Computed values

Crystal  System  Theory  Remark  Result
reaction Al(iPr-amd)* → Al* + iPr-amd* on Al-terminated Ni2Al3(10-11)  iPr-amd: N,N'-diisopropylacetamidinate  harmonic transition-state theory on RPBE//rev-vdW-DF2  DFT didn't follow the whole path  log₁₀ of the forward rate constant k_f (s⁻¹) at 200 °C 6.8; log₁₀ of the forward rate constant k_f (s⁻¹) at 300 °C 8.1; log₁₀ of the forward rate constant k_f (s⁻¹) at 400 °C 8.9; log10(k_rev/s⁻¹) at 300 °C, per site at unit coverages -2.6
the reaction EtCpH* → (EtCp)* + H* on Al-terminated NiAl(100)  EtCpH: 1-ethylcyclopentadiene  harmonic transition-state theory on r²SCAN+rVV10//rev-vdW-DF2  the same calculation in rev-vdW-DF2 missed its lab check on barriers  log₁₀ of the forward rate constant k_f (s⁻¹) at 200 °C 4.6; log₁₀ of the forward rate constant k_f (s⁻¹) at 300 °C 6.3; log₁₀ of the forward rate constant k_f (s⁻¹) at 400 °C 7.5; log10(k_rev/s⁻¹) at 300 °C, per site at unit coverages 1.5; log10 of the reaction probability per incident gas molecule at 300 °C 0.0
the reaction AlH(CH3)2* → Al(CH3)2* + H* on Al-terminated RuAl(100) precovered with 11.2 CO per nm²  1.07 nm² cell  harmonic transition-state theory on rev-vdW-DF2  this method missed its lab check on clean surfaces' barriers; an adsorbed state may be short-lived; the surface itself rearranges; the layer rearranges into a higher form than its reference, and a lower one may exist  log₁₀ of the forward rate constant k_f (s⁻¹) at 200 °C -5.2; log₁₀ of the forward rate constant k_f (s⁻¹) at 300 °C -2.6; log₁₀ of the forward rate constant k_f (s⁻¹) at 400 °C -0.7
the reaction chd* → cyclo[CH2CHCHCHCHCH]* + H* on Mo(110) precovered with 1.1 PhMe per nm²  1.75 nm² cell, chd: 1,3-cyclohexadiene  harmonic transition-state theory on r²SCAN+rVV10//rev-vdW-DF2  the same calculation in rev-vdW-DF2 missed its lab check on clean surfaces' barriers; may be too fast, as any rise to the separated fragments isn't counted  log₁₀ of the forward rate constant k_f (s⁻¹) at 200 °C 10.3; log₁₀ of the forward rate constant k_f (s⁻¹) at 300 °C 10.8; log₁₀ of the forward rate constant k_f (s⁻¹) at 400 °C 11.2
the reaction Ru(C2H5)Cp(CO)2* → Ru(C2H5)(CO)2* + (Cp)* on Ru(10-11)  -  harmonic transition-state theory on r²SCAN+rVV10//rev-vdW-DF2  the same calculation in rev-vdW-DF2 missed its lab check on barriers; DFT didn't follow the whole path  log₁₀ of the forward rate constant k_f (s⁻¹) at 200 °C 10.5; log₁₀ of the forward rate constant k_f (s⁻¹) at 300 °C 11.0; log₁₀ of the forward rate constant k_f (s⁻¹) at 400 °C 11.3; log10(k_rev/s⁻¹) at 300 °C, per site at unit coverages -5.1; log10 of the reaction probability per incident gas molecule at 300 °C 0.0
reaction Rh(MeCp)(chd)* + H* → Rh(chd)* + MeCpH* on Rh(111) precovered with 10.2 H per nm²  1.57 nm² cell, MeCpH: 1-methylcyclopentadiene, chd: 1,3-cyclohexadiene  harmonic transition-state theory on r²SCAN+rVV10//rev-vdW-DF2  the same calculation in rev-vdW-DF2 missed its lab check on clean surfaces' barriers; the path may rise further; the barrier may be too low, as DFT didn't follow the whole path; only an estimate, as no saddle converged; the slab's lower magnetic state isn't used; may be too fast, as any rise to the separated fragments isn't counted  log10 of the site-normalized forward rate constant in s⁻¹ at unit coverages, 200 °C 5.8; log10 of the site-normalized forward rate constant in s⁻¹ at unit coverages, 300 °C 7.0; log10 of the site-normalized forward rate constant in s⁻¹ at unit coverages, 400 °C 7.8
the reaction Cu(Me-amd)* → Cu* + Me-amd* on Al-terminated θ-CuAl2(001) precovered with 16.4 H per nm²  1.46 nm² cell, Me-amd: N,N'-dimethylacetamidinate  harmonic transition-state theory on RPBE//rev-vdW-DF2  the surface itself rearranges; the layer rearranges into a higher form than its reference, and a lower one may exist; an adsorbed state may be short-lived; it may split as it lands; the saddle has no imaginary mode on a rigid slab; the search may have missed a lower arrangement of the layer; may include a further rebuilding of the surface; may be too fast, as any rise to the separated fragments isn't counted  log₁₀ of the forward rate constant k_f (s⁻¹) at 200 °C 10.8; log₁₀ of the forward rate constant k_f (s⁻¹) at 300 °C 11.2; log₁₀ of the forward rate constant k_f (s⁻¹) at 400 °C 11.5
Si2H6* → 2 SiH3* reaction on silicon-terminated tetragonal MoSi2(112) precovered with 4.8 chlorine atoms per nm²  A = 1.24 nm²  harmonic transition-state theory on RPBE//rev-vdW-DF2  the surface itself rearranges; the layer rearranges into a higher form than its reference, and a lower one may exist; DFT didn't follow the whole path; further bonds break past the saddle; the reactant is unbound in this method, so this means little  log₁₀ of the forward rate constant k_f (s⁻¹) at 200 °C -3.7; log₁₀ of the forward rate constant k_f (s⁻¹) at 300 °C -1.1; log₁₀ of the forward rate constant k_f (s⁻¹) at 400 °C 0.8
reaction TaH2(NH3)Cp2* → TaH(NH3)Cp2* + H* on N-terminated ε-TaN(10-11)  -  harmonic transition-state theory on RPBE//rev-vdW-DF2  an adsorbate's ring lies on the surface, and has nearly left its metal  log₁₀ of the forward rate constant k_f (s⁻¹) at 200 °C 9.6; log₁₀ of the forward rate constant k_f (s⁻¹) at 300 °C 10.3; log₁₀ of the forward rate constant k_f (s⁻¹) at 400 °C 10.7; log10(k_rev/s⁻¹) at 300 °C, per site at unit coverages 7.6
the reaction Ti(CH3)Cl3* → TiCl3* + CH3* on Si-terminated C54-TiSi2(111) precovered with 8.8 CH3 per nm²  1.36 nm² cell  harmonic transition-state theory on RPBE//rev-vdW-DF2  the surface itself rearranges; an adsorbed state may be short-lived; it may split as it lands; the layer rearranges into a higher form than its reference, and a lower one may exist; may include a further rebuilding of the surface; only an estimate, as no saddle converged; may be too fast, as any rise to the separated fragments isn't counted; the reactant is unbound in this method, so this means little  log₁₀ of the forward rate constant k_f (s⁻¹) at 200 °C -26.0; log₁₀ of the forward rate constant k_f (s⁻¹) at 300 °C -19.5; log₁₀ of the forward rate constant k_f (s⁻¹) at 400 °C -15.0
cyclo[CH2CH2CH2CH2CH]* → cyclo[CH2CH2CH2CHCH]* + H* on Ir(100)  -  harmonic transition-state theory on RPBE//rev-vdW-DF2  -  log₁₀ of the forward rate constant k_f (s⁻¹) at 200 °C 10.0; log₁₀ of the forward rate constant k_f (s⁻¹) at 300 °C 10.5; log₁₀ of the forward rate constant k_f (s⁻¹) at 400 °C 10.9; log10(k_rev/s⁻¹) at 300 °C, per site at unit coverages 6.0
reaction Ni(dmap)2* → Ni(CH3N(CH3)CHCH(CH3)O)(dmap)* + H* on Ni/Si-terminated NiSi(111) precovered with 7.8 Ni per nm²  1.54 nm² cell, dmap: 1-dimethylamino-2-propoxide  harmonic transition-state theory on rev-vdW-DF2  this method missed its lab check on clean surfaces' barriers; may be too fast, as any rise to the separated fragments isn't counted  log₁₀ of the forward rate constant k_f (s⁻¹) at 200 °C -2.4; log₁₀ of the forward rate constant k_f (s⁻¹) at 300 °C 0.3; log₁₀ of the forward rate constant k_f (s⁻¹) at 400 °C 2.2; log10 of the reaction probability per incident gas molecule at 300 °C 0.0